Calculated properties

According to r2SCAN, monoclinic Nb2Cd2O7 [C2/m] has a length of lattice vector a of 6.823 angstrom, a cell parameter along the b axis of 9.338 angstrom, a unit-cell edge length c of 5.447 angstrom, a ρ of 5.094 g/cm3, a mean nearest-neighbour distance of 1.927 angstrom and a ∠(a, c) of the conventional cell of 100.9 degrees. In experiments on Nb2Cd2O7 (cubic, Fd-3m), the density is 6.28 g/cm³ (298 K). According to optB88-vdW, a neutral C vacancy (site 5 of 5) in TaNbC2 [P-1] (32-atom cell, from the pure elements) (remark: doubtful: it includes the strain energy of another functional's geometry) has a formation energy of 0.5 eV. At the HSE06 level, the (100) surface of TiSiO4 [P-421m] (10.9 Å film) shows a calculated min. direct gap of 3.625 eV. According to HSEsol, a (101) slab of tetragonal ZnCu2Br4 [I-42m] (14.9 Å thick film) has an electron affinity (EA) of 3.6 eV. At the r2SCAN level, monoclinic ZnMgCd6S8 [Pm] shows a mh* (harmonic average over directions) of 0.429 m_0. At the r2SCAN level, In substituting for Zn in LaHg2Zn [Fm-3m] (1 in 8) shows a length of lattice vector a of 7.300 angstrom, a doped-site bond distance d_avg, averaged over the 8 nearest neighbours of 3.217 angstrom and a lattice volume change on a per-atom basis of 0.986 %. At the BEEF-vdW level, Si substituting for P (next to 5 Nb and 1 Ta) in Ta2Nb4As3P3 [Cm] (1 in 9) shows an average DOS within approximately ±0.4 eV of the Fermi level of 0.320 states/eV per atom. According to HSE06, tetragonal TiSc4N5 [I4/mmm] has an average DOS within approximately ±0.2 eV of the Fermi level of 0.122 states/eV per atom. According to r2SCAN, the (100) surface of SrCu2SiS4 [I-42m] (9.2 Å film) has a valence band maximum below the vacuum level of 5.0 eV. At the r2SCAN level, an Ag-on-Pt substitution (Ag_Pt) in tetragonal Pt2IrTi [P4/mmm] (1/16 substitution) shows an average DOS within approximately ±0.4 eV of the Fermi level of 0.473 states/eV per atom. According to GW (G0W0@PBEsol), monoclinic Ga3In3S2Te4 [Cm] has a calculated band gap of 1.5 eV. At the SCAN+rVV10 level, tetragonal NiCaGe [P4/nmm] (remark: doubtful: it includes the strain energy of another functional's geometry) shows a ΔHf of -0.6 eV/atom. At the HSE06 level, orthorhombic In2Bi3Au3 [Pmmm] shows a calculated band gap of 0.0 eV. At the HSE06 level, a neutral Nb-site vacancy (V_Nb) in monoclinic NbAl2KO6 [C2/c] (40-atom simulation cell, with respect to the elemental phases) (remark: doubtful: it includes the strain energy of another functional's geometry) shows a formation energy of 16.8 eV. According to HSEsol, a (311) slab of cubic PtMn3 [Pm-3m] (4.3 Å thick film) (remark: doubtful: the result may owe much to the strain of another method's geometry) has a total magnetic moment per atom of 3.2 μ_B/atom. At the vdW-DF-cx level, a (110) slab of tetragonal PtRh5 [P4/mmm] (5.7 Å thick film) (remark: doubtful: it includes the strain energy of another functional's geometry) shows a specific surface energy of 2.9 J/m^2. According to HSE06, a neutral Ge-on-Sn antisite in Hf2SnGeO8 [Cmm2] (48-atom cell, from the pure elements) has a formation energy of 0.5 eV. According to AM05, a (100) slab of monoclinic Ag2RhF8 [C2/m] (14.5 Å thick film) (remark: doubtful: it includes the strain energy of another functional's geometry) has a specific surface energy of 0.2 J/m^2. At the MACE-MPA-0 (machine-learned potential) level, monoclinic Li2B2Se3S [C2] shows a Hill shear modulus of 26.74 GPa, a modulus of elasticity (Hill average) of 69.39 GPa, a maximum zone-centre phonon frequency ω_max of the modelled cell of 626.0 cm-1, a mixing energy relative to LiBSe2 and LiBS2 in the I-42d structure of 8.365 meV atom⁻¹, an isotropic Poisson ratio (VRH) of 0.297 and a longitudinal sound speed in the polycrystalline material of 5.031 km/s. At the PBEsol+D3(BJ) level, a Ga-on-Al substitution (Ga_Al) (next to 11 Al and 1 Ge) in tetragonal Al8Ge [I4/mmm] (1/24 substitution) shows an average DOS within approximately ±0.4 eV of the Fermi level of 0.430 states/eV per atom. According to HSE06, the (11-20) surface of RbZnP [P-6m2] (6.1 Å film) has a valence band maximum below the vacuum level of 3.9 eV. At the PET-OMAD-S (machine-learned potential) level, hexagonal Cu3Ta4 [P6/mmm] shows a V/N of 15 Å³/atom. According to LDA, a neutral Sn-on-In antisite defect (Sn_In) in monoclinic SnGa2In2O8 [C2/m] (39-atom simulation cell, with respect to the elemental phases) (remark: doubtful: it includes the strain energy of another functional's geometry) has a formation energy of 0.5 eV. According to r²SCAN+rVV10+SOC, a (010) slab of monoclinic GaSc3N4 [C2/m] (7.8 Å thick film) (remark: doubtful: it includes the strain energy of another functional's geometry) has a specific surface energy of 3.0 J/m^2.